According to HSE06 hybrid DFT, chromium substituting for hafnium (CrHf) in monoclinic HfO$_{2}$ (charge -1, spin 3/2, about C1 symmetry, nucleus: O with 1 Cr at 1.94 Å and 2 Hf at 2.04 to 2.05 Å, 1.94 Å from the atom with the most spin) has a p-orbital spin population in the atom's PAW sphere of -0.011 electrons.